LaOs2B2 (Fddd) was studied in r2SCAN, where its a-axis length equals 6.585 Å, its length of lattice vector b equals 9.178 Å and its cell parameter along the c axis equals 10.18 Å.
A copper-for-magnesium substitution (site 1 of 3) in Mg3Ga2SnO8 (Cm) (1/6 substitution) was studied in r2SCAN, where its a-axis length equals 16.83 Å, its length of lattice vector b equals 3.290 Å, its cell parameter along the c axis equals 5.663 Å, its doped-site bond distance d_avg, averaged over the 4 nearest neighbours equals 1.988 Å and its per-atom volume change ΔV/V_0 equals -0.219 %.
A gold-for-silicon substitution in Ta2Si (I4/mcm) (1/8 substitution) was studied in r2SCAN, where its a-axis length equals 6.217 Å, its cell parameter along the c axis equals 5.059 Å, its doped-site bond distance d_avg, averaged over the 10 nearest neighbours equals 2.678 Å and its per-atom volume change ΔV/V_0 equals 1.777 %.
Al substituting for Ga in Ti6Ga2P (P-62m) (1 in 6) was studied in r2SCAN, where its a-axis length equals 6.968 Å, its cell parameter along the c axis equals 3.411 Å, its doped-site bond distance d_avg, averaged over the 9 nearest neighbours equals 2.727 Å and its per-atom volume change ΔV/V_0 equals 0.364 %.
Within r2SCAN, Pb substituting for Al in MoSi2-type Au2Al (I4/mmm) (1 in 9) is found to have an a-axis length of 3.429 Å, a cell parameter along the c axis of 8.695 Å, a doped-site bond distance d_avg, averaged over the 14 nearest neighbours of 3.075 Å and a per-atom volume change ΔV/V_0 of 4.033 %.
Within HSE06, HfZrO4 (I4_1md) is found to have an a-axis length of 7.165 Å and a cell parameter along the c axis of 10.38 Å.
A tin-for-bismuth substitution (4-fold site) in LaPdBi2 (C2/m) (1/16 substitution) was studied in PBEsol, where its a-axis length equals 6.617 Å, its length of lattice vector b equals 6.618 Å, its cell parameter along the c axis equals 10.14 Å, its doped-site bond distance d_avg, averaged over the 4 nearest neighbours equals 2.667 Å and its per-atom volume change ΔV/V_0 equals -0.236 %.
A sulfur-for-selenium substitution (site 3 of 4) in Pt5Se8Te2 (P-3m1) (1/24 substitution) was studied in r2SCAN+D3(BJ), where its a-axis length equals 3.793 Å, its cell parameter along the c axis equals 25.90 Å, its doped-site bond distance d_avg, averaged over the 3 nearest neighbours equals 2.463 Å and its per-atom volume change ΔV/V_0 equals -0.151 %.
Within PBEsol, Sn substituting for Sb in In3P2Sb (P21) (1 in 4) is found to have an a-axis length of 4.178 Å, a length of lattice vector b of 7.100 Å, a cell parameter along the c axis of 11.55 Å, a doped-site bond distance d_avg, averaged over the 4 nearest neighbours of 2.759 Å and a per-atom volume change ΔV/V_0 of -0.472 %.
A platinum-for-vanadium substitution in α-Zn3V2O8 (1/4 substitution) was studied in r2SCAN, where its a-axis length equals 6.076 Å, its length of lattice vector b equals 11.62 Å, its cell parameter along the c axis equals 8.314 Å, its doped-site bond distance d_avg, averaged over the 4 nearest neighbours equals 1.947 Å and its per-atom volume change ΔV/V_0 equals 1.915 %.
A gadolinium-for-lanthanum substitution in rhombohedral perovskite LaGaO3 (1/8 substitution) was studied in PBEsol, where its a-axis length equals 5.515 Å, its cell parameter along the c axis equals 13.23 Å, its doped-site bond distance d_avg, averaged over the 3 nearest neighbours equals 2.310 Å and its per-atom volume change ΔV/V_0 equals -0.578 %.
An arsenic-for-carbon substitution in TiSiC2 (P-4m2) (1/16 substitution) was studied in r2SCAN, where its a-axis length equals 3.223 Å, its cell parameter along the c axis equals 4.702 Å, its doped-site bond distance d_avg, averaged over the 4 nearest neighbours equals 2.362 Å and its per-atom volume change ΔV/V_0 equals 4.027 %.
Within r2SCAN, Au substituting for Ni in Zr5NiSb3 (P63/mcm) (1 in 4) is found to have an a-axis length of 8.639 Å, a cell parameter along the c axis of 5.813 Å, a doped-site bond distance d_avg, averaged over the 8 nearest neighbours of 2.822 Å and a per-atom volume change ΔV/V_0 of 1.086 %.
A lead-for-tin substitution in Ca6Sn2O (Fm-3m) (1/8 substitution) was studied in r2SCAN, where its a-axis length equals 9.840 Å, its doped-site bond distance d_avg, averaged over the 12 nearest neighbours equals 3.486 Å and its per-atom volume change ΔV/V_0 equals 0.211 %.
O substituting for P in AgCu5P (P4/mmm) (1 in 4) was studied in r2SCAN, where its a-axis length equals 3.789 Å, its cell parameter along the c axis equals 6.303 Å, its doped-site bond distance d_avg, averaged over the 8 nearest neighbours equals 2.259 Å and its per-atom volume change ΔV/V_0 equals -1.968 %.
Within r2SCAN, Si4C (I4_1/amd) is found to have an a-axis length of 3.522 Å, a cell parameter along the c axis of 25.41 Å, a density of 2.620 g/cm3, a mean NN distance of 2.123 Å and a shortest interatomic contact of 2.026 Å.